Compound, Space group, System, Theory, Remark, Result
Ta3NbO10, Cm, -1.6% biaxial strain in the (001) plane, PET-OMat-S+D3(BJ) (machine-learned potential), -, strain energy E_s 9.414 meV per atom; mean in-plane stress (negative in compression) -6.079 GPa
RhPtNiGa, F-43m, +1.5% biaxial strain in the (110) plane, PET-OMat-S (machine-learned potential), -, strain energy E_s 5.505 meV per atom; mean in-plane stress (negative in compression) 4.152 GPa
C10H10Cl2CdN6O2, P-1, +1.2% biaxial strain in the (001) plane, rVV10, -, strain energy E_s 0.294 meV per atom; mean in-plane stress (negative in compression) 0.378 GPa
trigonal Hf2ZrSn2Se10, P-3m1, +1% biaxial strain parallel to (0001), rev-vdW-DF2, -, strain energy E_s 1.913 meV per atom; mean in-plane stress (negative in compression) 1.222 GPa
trigonal Mo3CrAl2C2, P3m1, shear strain of +6.75% between the [1-100] and [11-20] directions, SevenNet-0 (machine-learned potential), -, strain energy E_s 10.90 meV per atom; shearing stress (τ) 3.985 GPa
open-framework Si (Si24), Cmcm, +1.12% shear strain between [010] and [100], Stillinger-Weber (force field), -, strain energy E_s 0.325 meV per atom; shearing stress (τ) 0.418 GPa
monoclinic B2SbAs, Cm, +3% [100] uniaxial strain, PET-OMAD-S (machine-learned potential), -, strain energy E_s 9.000 meV per atom; stress along the uniaxial loading direction (positive for tension) 6.043 GPa
orthorhombic Zn2GaMg, Pmma, -2% [001] uniaxial strain, MACE-MPA-0 (machine-learned potential), -, strain energy E_s 1.013 meV per atom; stress along the uniaxial loading direction (positive for tension) -0.928 GPa
TaWS2Te2, P3m1, -1.2% biaxial strain in the (0001) plane, r²SCAN+D3(BJ), -, strain energy E_s 2.832 meV per atom; mean in-plane stress (negative in compression) -1.912 GPa
tetragonal InBi, P4/nmm, -2% [110] uniaxial strain, MACE-MPA-0 (machine-learned potential), doubtful: it relaxed to a cell whose proportions differ from the given one's by over 8%, strain energy E_s 1.010 meV per atom; stress along the uniaxial loading direction (positive for tension) -0.510 GPa
orthorhombic CSi5, C222, "ε_biax = +4.5% in the (010) plane, all other strains zero", Tersoff (force field), -, strain energy E_s 53.90 meV per atom; mean in-plane stress (negative in compression) 10.92 GPa
monoclinic Ba4PbSeI2, P2/m, -3% biaxial strain parallel to (001), r2SCAN, -, strain energy E_s 10.76 meV per atom; mean in-plane stress (negative in compression) -1.234 GPa